Crystal; Symmetry; Case; Theory; Typical d_NN(As–As) [Å]; Typical interatomic distance from arsenic to the closest copper atom [Å]; Typical d_NN(Cu–Cu) [Å]
Cu; Fm-3m, no. 225; randomly placed As atoms on Cu sites, 12.0 per 100 lattice sites; DFT (PBEsol); 2.94; 2.46; 2.50